First-principles data

Crystal	Space group	System	Theory	Result
Hf3Sc2N4(10-10) surface	P-3m1	thickness t = 11.0 Å	r2SCAN meta-GGA	vacuum work function 3.75 eV
ZrHf5C3N3	P3m1	neutral H interstitial, 36-atom host supercell	HSE06 hybrid DFT	average DOS within approximately ±0.4 eV of the Fermi level 0.179 states/eV per atom